DFT results

At the r2SCAN+rVV10 level, a rhombohedral Bi(01-12)/monoclinic AlGa3N4(010) [wurtzite (11-20)] stack (remark: this method failed a lab check: work of separation) shows an interface separation energy of 0.562 J/m².